{"formula": "rhombohedral GeSb2Te4", "sg": "R3m, #160", "case": "neutral oxygen at an interstitial site, 28-atom supercell, referenced to the pure elements", "xc": "rev-vdW-DF2", "formation energy E_f [eV]": -1.03}
{"formula": "monoclinic InGa2Al3As6", "sg": "Pm, #6", "case": "neutral copper at an interstitial site, 24-atom supercell, referenced to the pure elements", "xc": "DFT-PBEsol", "remark": "doubtful", "formation energy E_f [eV]": 1.60}
{"formula": "Sc6GaTe2", "sg": "P-62m", "case": "neutral Te-on-Sc antisite (12-fold site), 27-atom cell, from the pure elements", "xc": "PET-OMat-S (machine-learned potential)", "formation energy E_f [eV]": 0.18}
{"formula": "beta-Y2Si2O7", "case": "neutral vacant yttrium site, 33-atom supercell, referenced to the pure elements", "xc": "r²SCAN+D3(BJ)-ATM", "formation energy E_f [eV]": 16.22}
{"formula": "moncheite (PtTe2)", "case": "neutral vacant platinum site, 27-atom simulation cell, Te-rich chemical potentials", "xc": "DFT-PBE", "remark": "doubtful: it includes the strain energy of another functional's geometry", "formation energy E_f [eV]": 0.58}
{"formula": "triclinic InGa2As3", "sg": "P1, #1", "case": "neutral vacant gallium site (site 1 of 4), 24-atom supercell, referenced to the pure elements", "xc": "rev-vdW-DF2", "remark": "doubtful: it includes the strain energy of another functional's geometry", "formation energy E_f [eV]": 2.65}
{"formula": "Sc2AlN3", "sg": "P21/m", "case": "neutral Sc-on-Al antisite, 24-atom cell, from the pure elements", "xc": "DFT-r2SCAN", "formation energy E_f [eV]": -1.89}
{"formula": "tetragonal BaZnAsF", "sg": "P4/nmm, #129", "case": "neutral vacant arsenic site, 32-atom supercell, referenced to the pure elements", "xc": "DFT-r2SCAN", "remark": "doubtful", "formation energy E_f [eV]": 2.98}
{"formula": "defect chalcopyrite ZnGa2S4", "sg": "I-4, #82", "case": "neutral vacant gallium site (site 2 of 2), 35-atom supercell, referenced to the pure elements", "xc": "r²SCAN+rVV10", "remark": "doubtful: it includes the strain energy of another functional's geometry", "formation energy E_f [eV]": 5.84}
{"formula": "trigonal Pd2Si", "sg": "P31m, #157", "case": "neutral hydrogen at an interstitial site, 27-atom simulation cell, Pd-rich chemical potentials", "xc": "DFT-PBE", "formation energy E_f [eV]": 0.73}
{"formula": "monoclinic Ge3Si3N8", "sg": "C2, #5", "case": "neutral vacant germanium site (site 1 of 2), 28-atom supercell, referenced to the pure elements", "xc": "PBE+D3(BJ)", "remark": "doubtful: it includes the strain energy of another functional's geometry", "formation energy E_f [eV]": 8.32}
{"formula": "monoclinic CdZnO2", "sg": "Cm, #8", "case": "neutral cadmium antisite on the zinc site (site 2 of 3), 36-atom supercell, referenced to the pure elements", "xc": "DFT-PBE", "formation energy E_f [eV]": 0.90}